With DFT-PBEsol, we obtain for monoclinic RuTa$_{2}$W$_{2}$ (C2/m) a frequency of the lowest Γ-point optical mode (negative values denote imaginary frequencies) of 113.6 1/cm.
Calculations on hexagonal Al$_{2}$Cr (P6/mmm) with DFT-HSE06 yield an average volume per atom of 13.4 Å^3/atom.
Calculations on B4AsP3 (Cm) with PET-OMAD-S (machine-learned potential) yield a VRH shear modulus G of 126.3 GPa, an isotropic Young's modulus in the Voigt–Reuss–Hill (VRH) scheme of 297.1 GPa, a maximum zone-centre phonon frequency ω$_{max}$ of the modelled cell of 768.9 1/cm, a mixing enthalpy with respect to P63mc BAs and P63mc BP of 13.04 meV per atom, a ν$_{H}$ of 0.176 and an empirical Vickers hardness estimate of 19.07 GPa.
With DFT-HSE06, we obtain for tetragonal HI$_{2}$Tl (I4/mcm) a computed band-gap energy of 2.62 eV.
Calculations on rhombohedral FeKO$_{6}$Pb$_{2}$ (R3) with DFT-r2SCAN (remark: not the ground state) yield a theoretical density of 6.829 g/cc, a mean nearest-neighbour distance of 2.009 Å, an a of 5.498 Å, a c lattice constant of 16.87 Å and a mean bond length between the K site and its 3 nearest neighbours of 2.510 Å.
Calculations on orthorhombic GaGe$_{3}$Ti$_{2}$ (Amm2) with DFT-r2SCAN yield a frequency of the lowest Γ-point optical mode (negative values denote imaginary frequencies) of 103.3 1/cm.
With DFT-r2SCAN, we obtain for rhombohedral BiLu$_{2}$O$_{6}$Sb (R3) (biaxially strained by -0.5% in the (0001) plane) a strain energy per atom of 0.250 meV per atom and an average of the two in-plane principal stresses (tension taken as positive) of -0.626 GPa.
Calculations on FrRbAg2TeSe (C2/m) with vdW-DF-cx (remark: doubtful: it includes the strain energy of another functional's geometry) yield an E$_{form}$ of -0.62 eV atom⁻¹.
With DFT (LDA), we obtain for tetragonal Al$_{2}$TiV (P4/mmm) an E$_{form}$ of -0.31 eV atom⁻¹.
With TM, we obtain for cubic CoV (Pm-3m) an average volume per atom of 11.9 Å^3/atom.
With DFT-PBEsol, we obtain for LiHfPtTl (F-43m) a static dielectric constant of 25.6.
Calculations on K3Co2BiO6 (C2/m) with SevenNet-l3i5 (machine-learned potential) (remark: not the ground state) yield a bulk modulus B$_{0}$ of 81 GPa.